Relaxed structures from a DFT study of the aqueous equilibrium [Co(H2O)6]²⁺ + C4H5NO4²⁻ ⇌ [Co(C4H5NO4)(H2O)3] + 3 H2O; ligand, in any protonation state: L-aspartate

They can include metastable forms and fragments. Learned potentials proposed many of the starting structures.

A dissolved species (4 C, 1 Co, 11 H, 1 N and 7 O atoms, quartet), relaxed in B3LYP-D4 in a continuum of water:
24
pbc="F F F"
Co -0.408 -0.104 -0.836
N 0.809 -1.07 0.61
C 0.384 -0.44 1.874
C 1.061 0.926 2.056
C 0.844 2.005 0.989
O 0.342 1.696 -0.147
O 1.207 3.166 1.274
C -1.154 -0.308 1.893
O -1.742 -0.295 0.757
O -1.729 -0.2 2.991
H 1.819 -0.971 0.483
H 0.616 -2.074 0.633
H 0.665 -1.058 2.74
H 2.152 0.768 2.115
H 0.764 1.349 3.027
O -1.785 0.997 -2.081
O 1.025 -0.208 -2.434
O -1.325 -1.872 -1.722
H -0.713 -2.428 -2.231
H 0.69 0.014 -3.318
H -2.218 0.462 -2.766
H -1.407 1.758 -2.549
H 1.809 0.35 -2.307
H -1.705 -2.464 -1.052

A dissolved species (4 C, 1 Co, 13 H, 1 N and 8 O atoms, quartet), relaxed in B3LYP-D4 in a continuum of water:
27
pbc="F F F"
Co -1.155 -0.428 0.328
N 0.674 -0.721 -0.71
C 1.817 -0.184 0.067
C 2.785 0.642 -0.78
C 2.259 1.977 -1.324
O 3.05 2.645 -2.038
O 1.083 2.351 -1.024
C 1.352 0.556 1.34
O 0.124 0.436 1.68
O 2.201 1.175 2.009
H 0.599 -0.252 -1.615
H 0.831 -1.707 -0.923
H 2.38 -1.047 0.457
H 3.688 0.866 -0.191
H 3.127 0.038 -1.636
O -1.351 1.363 -0.833
O -1.04 -2.301 1.402
O -2.401 -1.455 -1.079
O -2.88 0.133 1.484
H -0.439 1.769 -0.896
H -1.922 2.036 -0.433
H -1.865 -2.591 1.823
H -0.383 -2.279 2.116
H -2.588 -0.961 -1.893
H -3.265 -1.759 -0.756
H -3.744 -0.016 1.067
H -2.94 -0.284 2.358

A dissolved species (4 C, 1 Co, 9 H, 1 N and 6 O atoms, quartet), relaxed in B3LYP-D4 in a continuum of water:
21
pbc="F F F"
Co 1.035 0.206 -0.603
N -0.972 -0.338 -0.723
C -1.547 0.24 0.511
C -1.2 -0.621 1.735
C 0.274 -0.803 2.116
O 1.194 -0.584 1.245
O 0.525 -1.206 3.267
C -1.021 1.678 0.686
O 0.114 1.93 0.151
O -1.691 2.489 1.349
H -1.421 0.072 -1.546
H -1.153 -1.344 -0.765
H -2.645 0.289 0.446
H -1.727 -0.224 2.613
H -1.601 -1.637 1.57
O 1.748 1.447 -2.117
O 2.309 -1.288 -1.344
H 2.358 -1.402 -2.308
H 2.034 1.054 -2.957
H 1.208 2.221 -2.347
H 2.179 -2.178 -0.978

A dissolved species (4 C, 1 Co, 11 H, 1 N and 7 O atoms, quartet), relaxed in B3LYP-D4 in a continuum of water:
24
pbc="F F F"
Co 0.741 -0.499 0.271
N -0.537 0.091 -1.321
C -1.008 1.422 -0.894
C -2.153 1.295 0.12
C -1.903 0.524 1.421
O -0.861 -0.208 1.547
O -2.77 0.625 2.315
C 0.173 2.223 -0.305
O 1.159 1.544 0.145
O 0.095 3.465 -0.278
H -1.33 -0.526 -1.509
H -0.014 0.165 -2.196
H -1.394 1.999 -1.748
H -3.002 0.793 -0.376
H -2.511 2.299 0.388
O 0.315 -2.617 0.275
O 2.499 -0.883 -0.936
O 2.022 -0.817 1.974
H 1.002 -3.195 -0.094
H -0.503 -2.866 -0.183
H 2.743 -1.816 -1.051
H 2.466 -0.514 -1.834
H 1.807 -1.599 2.507
H 2.965 -0.906 1.76

A dissolved species with 12 outer waters (4 C, 1 Co, 35 H, 1 N and 19 O atoms, quartet), relaxed in B3LYP-D4 in a continuum of water:
60
pbc="F F F"
Co 0.192 -1.103 0.056
N 0.696 -2.194 1.824
C 0.228 -1.33 2.92
C 1.261 -0.242 3.242
C 1.604 0.723 2.114
O 1.188 0.513 0.939
O 2.315 1.729 2.404
C -1.126 -0.704 2.539
O -1.492 -0.827 1.321
O -1.771 -0.089 3.412
H 1.684 -2.424 1.947
H 0.182 -3.081 1.814
H 0.061 -1.905 3.845
H 2.203 -0.721 3.558
H 0.919 0.352 4.102
O -0.426 0.378 -1.369
O 1.87 -1.7 -1.074
O -0.901 -2.651 -1.014
H -0.438 -2.799 -1.868
H 1.641 -1.851 -2.014
H -0.81 0.07 -2.225
H 0.308 1.002 -1.592
H 2.687 -1.136 -1.035
H -1.82 -2.381 -1.272
O -3.84 -0.099 0.175
H -3.581 0.795 -0.132
H -3.047 -0.375 0.702
O -1.079 -4.605 0.954
H -0.625 -5.414 0.679
H -1.011 -4 0.181
O -0.199 4.133 -0.667
H -1.02 3.593 -0.631
H 0.43 3.555 -1.153
O 3.496 2.305 0.035
H 4.154 3.012 0.114
H 3.082 2.195 0.934
O 0.41 3.844 2.042
H 0.285 3.967 1.07
H 1.136 3.193 2.13
O -3.329 -1.76 -1.856
H -4.065 -2.371 -2.005
H -3.618 -1.133 -1.133
O 1.513 2.264 -1.845
H 2.276 2.295 -1.216
H 1.888 2.38 -2.73
O -2.3 2.251 -0.38
H -2.206 2.306 0.605
H -1.652 1.57 -0.666
O 0.509 -2.393 -3.396
H -0.196 -1.772 -3.694
H 0.641 -3.025 -4.118
O -2.036 2.539 2.335
H -1.955 1.66 2.759
H -1.136 2.942 2.355
O 4.121 -0.24 -0.814
H 4.653 -0.169 -1.622
H 3.961 0.691 -0.527
O -1.592 -0.646 -3.62
H -2.358 -1.038 -3.131
H -1.963 -0.077 -4.31

A dissolved species with 12 outer waters (4 C, 1 Co, 37 H, 1 N and 20 O atoms, quartet), relaxed in B3LYP-D4 in a continuum of water:
63
pbc="F F F"
Co -0.829 -1.032 0.091
N 0.499 -2.118 -1.184
C 1.915 -1.886 -0.816
C 2.723 -1.167 -1.923
C 2.416 0.324 -2.055
O 3.224 1.144 -1.564
O 1.335 0.668 -2.649
C 2.035 -1.108 0.51
O 1.003 -0.476 0.92
O 3.135 -1.098 1.097
H 0.343 -1.945 -2.18
H 0.27 -3.101 -1.033
H 2.41 -2.855 -0.652
H 3.789 -1.28 -1.692
H 2.52 -1.674 -2.878
O -0.984 0.663 -1.221
O -0.916 -2.717 1.375
O -2.627 -1.8 -0.885
O -1.853 0.218 1.556
H -0.13 0.789 -1.697
H -1.2 1.499 -0.744
H -1.424 -3.465 0.988
H -1.186 -2.614 2.322
H -2.718 -1.399 -1.786
H -3.394 -1.483 -0.346
H -1.852 1.157 1.254
H -1.305 0.213 2.378
O 3.509 1.276 2.536
H 3.357 0.399 2.114
H 3.294 1.925 1.822
O 0.849 3.353 -2.734
H 1.057 2.381 -2.726
H 0.045 3.433 -3.269
O -1.713 2.72 0.419
H -2.502 3.22 0.16
H -0.94 3.33 0.288
O -4.335 -0.897 1.032
H -3.552 -0.419 1.389
H -4.986 -0.207 0.833
O 0.1 -0.065 3.454
H 0.618 0.609 3.959
H 0.62 -0.225 2.631
O 0.499 4.136 -0.17
H 0.471 5.104 -0.129
H 0.597 3.908 -1.135
O 1.824 1.718 4.615
H 1.549 2.646 4.566
H 2.464 1.597 3.862
O -1.381 -2.27 4.015
H -2.28 -1.971 4.218
H -0.839 -1.444 3.967
O -0.054 -1.112 -4.161
H 0.499 -0.437 -3.688
H 0.293 -1.152 -5.064
O -2.56 -0.398 -3.228
H -2.139 0.221 -2.593
H -1.774 -0.736 -3.718
O -2.275 -4.453 -0.279
H -2.533 -3.579 -0.655
H -3.106 -4.868 -0.006
O 2.981 2.991 0.452
H 2.108 3.429 0.353
H 3.033 2.378 -0.316
